Simulation summary

DFT-r2SCAN gives Na2Li2Cd2Se3S (space group C2, monoclinic) a ΔEf of -1.05 eV/atom.
DFT (LDA) gives Mg6ZnSi (space group Pm-3) a ΔEf of 0.02 eV/atom.
DFT-PBEsol predicts that the Ba-Sr-Zn-Ga compound BaSrZnGa (space group R3m, rhombohedral) has a ΔEf of -0.28 eV/atom.
DFT (LDA) predicts that MgHgSiGeP4 (space group I-4) (remark: doubtful: it includes the strain energy of another functional's geometry) has a ΔEf of -0.22 eV/atom.
DFT-PBEsol gives MgCd2Zn2O5 (magnesium cadmium zinc oxide) (space group R3m, rhombohedral) a ΔEf of -1.48 eV/atom.
DFT-PBEsol predicts that the Zr-Ta-Pd-Zn compound ZrTa2Pd3Zn6 (space group Imm2, orthorhombic) has a ΔEf of -0.26 eV/atom.
SCAN gives Fe4Al3GaGe4 (iron aluminum gallium germanide) (space group I4mm, tetragonal) (remark: doubtful: it includes the strain energy of another functional's geometry) a ΔEf of -0.18 eV/atom.
DFT-HSE06 gives NaCaP (sodium calcium phosphide) (space group F-43m, cubic) (remark: doubtful: it includes the strain energy of another functional's geometry) a ΔEf of -0.89 eV/atom.
DFT-HSE06 predicts that Pb2SnSSe2 (space group I4mm) has a ΔEf of -0.52 eV/atom.
DFT-PBEsol predicts that the Ta-Mo compound TaMo3 (space group P2/m, monoclinic) has a ΔEf of -0.10 eV/atom.
DFT-r2SCAN gives Ti2Ta4CN5 (space group P3m1, trigonal) a ΔEf of -1.24 eV/atom.
DFT (LDA) gives Ca2Cu2PAs (space group P-6m2, hexagonal) a ΔEf of -0.89 eV/atom.